First-principles data

K3 S6 Sc1 Zr2 (C2/m, no. 12) by r2SCAN -> magnitude of CQ(Zr) 4.37 MHz, highest NQR transition frequency for Zr 1.31 MHz
RhSbSe3 (Pnma) by r2SCAN -> formation energy relative to the convex hull 24 meV atom⁻¹, cohesive energy per atom 3.54 eV per atom, calculated density 6.63 g/cm3, formation energy with SOC -0.425 eV per atom
Bi14 Cr1 O24 (P1, no. 1) by r2SCAN -> Bi 6s electron count per atom (filled states) 1.7, occupied Bi 6s band centre relative to the VBM -8.00 eV, Bi 6p electron count per atom (filled states) 1.4, occupied Bi 6p band centre relative to the VBM -3.23 eV, Cr 3d electron count per atom (filled states) 3.9, occupied Cr 3d band centre relative to the VBM -4.30 eV
As2 Ni2 Sr1 (P4/nmm, no. 129) by r2SCAN -> imaginary part of the interband dielectric function at 0.5 eV 55, imaginary part of the interband dielectric function at 0.75 eV 44, imaginary part of the interband dielectric function at 1 eV 29, imaginary part of the interband dielectric function at 1.25 eV 18, imaginary part of the interband dielectric function at 1.5 eV 12, imaginary part of the interband dielectric function at 2 eV 8.7
Ge1 Mo1 Ti2 (P4/mmm, no. 123) by r2SCAN -> mean Bader atomic volume of titanium 10.5 Å^3, mean Bader atomic volume of molybdenum 20.2 Å^3, mean Bader atomic volume of germanium 20.3 Å^3
YRh2Sn (Fm-3m) by r2SCAN + SOC -> μ₀M_spin 0.13 T
Ba2CaRhO6 (Fm-3m) by r2SCAN -> incompressibility 119 GPa
C2 Mg1 O6 Pb1 (R3̄, no. 148) by HSE06 -> theoretical band gap Eg 5.78 eV
Mn2 O6 Sr3 (R3̄c, no. 167) by r2SCAN+U -> effective valence band density of states (300 K) 4.7e+20 cm^-3, energy offset ΔE to the next same-spin valence band 0.00 eV, energy separation between the spin-up and spin-down valence-band maxima 1.27 eV
In5 Ti1 Zr6 (P2/m, no. 10) by r2SCAN -> incompressibility 100 GPa
Br6 K2 Np1 Rb1 (P2₁/c, no. 14) by r2SCAN+U -> volume per atom 38.8 Å³/atom
B8 Nd2 O15 (P2/c, no. 13) by HSE06 (remark: 4f levels left out) -> theoretical minimum vertical gap between the valence and conduction bands 7.01 eV